First-principles data

| crystal | space group | case | method | remark | result |
|---|---|---|---|---|---|
| CH3CCHCCH2* dissociation into CH2CCHC* and CH3* on the Co/Si-terminated CoSi2(110) surface | - | - | harmonic transition-state theory on optB88-vdW//rev-vdW-DF2 | the same calculation in rev-vdW-DF2 missed its lab check on barriers | log10 k_fwd (s⁻¹) at 200 °C -4.2; log10 k_fwd (s⁻¹) at 300 °C -1.2; log10 k_fwd (s⁻¹) at 400 °C 1.0; log10 of the reverse rate coefficient in s⁻¹ per surface site at 300 °C, for unit coverages of the reacting species 5.0 |
| Ti(OiPr)4 adsorbed on fluorinated monoclinic ZrO2(-111), with 18.0 F per nm² | - | adsorbed as the whole molecule, 0.56 per square nanometre | r2SCAN+rVV10 | not checked against measurements; the surface is metastable, as it has a lower form; a bond of the surface opens | adsorbate binding energy Eb (more negative = stronger binding) -2.40 eV |
| adsorbate-free Au(111) | - | N atom (in C2H6N; bonded to 2 C, and to 2 Au of the surface) of the adsorbed product of the step SiMe3(NMe2) → SiMe3* + NMe2*, 0.86 nm⁻² coverage | r2SCAN+rVV10 | the real surface's full reconstruction is left out; the product may have lower forms | internuclear distance of the nitrogen-carbon bond 1.46 Å; smallest r(N–Au) to a substrate atom 2.22 Å; max. N-Au bond length (adsorbate-substrate) 2.27 Å; height relative to the topmost heavy atom of the surface before adsorption 1.8 Å |
| adsorbate-free Cu(100) | - | surface Cu atom (bonded to 8 Cu, and to F of the adsorbate; 0.1 Å above the adsorbate-free surface's top heavy atom; one of 6 alike) beside reacted SF6 (split into F3S (with no bond to the surface) and 3 × F (on Cu)), 0.99 nm⁻² coverage | r2SCAN+rVV10 | other products may be lower | shortest Cu–Cu bond 2.49 Å; longest Cu–Cu bond length 2.62 Å; length of the Cu-F bond to the adsorbed species 2.01 Å |
| amorphous In-Ga-Zn oxide (In:Ga:Zn = 2:1:1) | - | O atom (bonded to 3 In and 1 Ga; 3.71 Å from the defect) at interstitial H (charge -1; as H on metal; nearest metals In at 1.8 Å, Ga at 1.9 Å, Ga at 2.7 Å, Ga at 3.2 Å and In at 3.2 Å) | r2SCAN | such values missed their lab check; a learned potential made the glass; the structure isn't a minimum in HSE06; usually not the lowest form at this charge; includes a lasting rearrangement of the glass | ¹⁷O NMR quadrupolar coupling parameter C_Q 1.69 MHz; EFG asymmetry parameter η 0.23 |
| am-HfO2 with a surface OH concentration of 6.7 per nm² | - | surface Hf atom (bonded to 6 O, and to N of the adsorbate; 3.2 Å below the adsorbate-free surface's top heavy atom) beside intact adsorbed MeNH2, 0.84 nm⁻² coverage | r2SCAN ΔSCF on r2SCAN+rVV10 geometries | its lab check passed, but had no case like this; one small patch, and a learned potential made the glass; its calibration, in a metal, may not carry over; less sure for a transition metal in a compound | EB(Hf 4f7/2) (adsorbate-free surface E_vac = 0, calibrated to one experimental line) 20.74 eV |
| amorphous In-Zn mixed oxide with a molar In-to-Zn ratio of 2:1 | - | Zn atom (bonded to 5 O; 3.58 Å from the defect) at interstitial H (charge -1; as H on metal; nearest metals In at 1.9 Å, In at 1.9 Å, In at 2.5 Å, In at 3.1 Å and In at 3.4 Å) | HSE06 on r2SCAN geometries | such values missed their lab check; a learned potential made the glass; the structure isn't a minimum in HSE06; usually not the lowest form at this charge; includes a lasting rearrangement of the glass | ⁶⁷Zn quadrupolar coupling constant C_Q -17.7 MHz |
| a single Al adatom at a B step (with a triangular microfacet) of Rh(111) | - | - | r2SCAN+rVV10 | this method missed its lab check on metal adatoms; the slab's magnetism may be an artefact | E_ads at the step foot (vs. free atom, negative = bound) -5.645 eV |
| Ru(0001) + 1/4 ML O (hcp hollows, 2×2) | - | gain peak (mostly the C-H stretch of CH3 bonded to N; the lower in wavenumber of 2 such) in the infrared difference spectrum (after less before, reacting groups only, field normal to the surface, 20 cm-1 line width) of the step SiMe3(NMe2) → SiMe3* + NMe2*, 1.0 nm² per periodic cell | r2SCAN+rVV10 | such values missed their lab check in r2SCAN+rVV10; the product may have lower forms | band position (harmonic approximation) 2654 1/cm |
| R3m InGaZnO4 with Tl substituted for 6.25% of the Zn atoms (7.7×10²⁰ cm⁻³) | - | host crystal with unmixed Ga and Zn layers at its undoped r2SCAN lattice constants, regularly spaced neutral dopants, without spin-orbit effects | LAK on r2SCAN geometries | the same calculation in HSE06 missed its lab check; the Fermi level is uncertain | Fermi level position above the VBM 2.654 eV; absorption-edge blueshift 0.684 eV |
| quartz (SiO2) | #154 | Sn-Cu pair (Sn_Si–Cu_i), charge 0, spin 1/2, about C1 symmetry, nucleus: Si with 4 O at 1.59 to 1.62 Å, 3.21 Å from the atom with the most spin | HSE06 | this charge is never the stable one | N↑ − N↓ in the atom's Voronoi cell 0.003 electrons; PAW-sphere p spin population of the atom 0.001 electrons; atomic d spin population ρd (PAW sphere) 0.001 electrons |
| interstitial B at the coincidence interface of Si-terminated CoSi2(111) with N-terminated wurtzite AlN(000-1) | - | one solute atom per 1.10 nm², matched at 9:13 surface cells, rotated by 13.9°, AlN strained by 0.7% and 0.7% | PBEsol | the same calculation in r2SCAN missed its lab check; an idealized interface, with no sites tried inside the AlN; it's nearly two separate defects in one place; may depend strongly on the coverage; on the faces it's nearly two separate defects; the conductor would break within itself first | Rice-Wang embrittlement energy per solute atom, signed negative for embrittlers and positive for cohesion enhancers, solute ending up on the CoSi2 fracture surface -0.01 eV |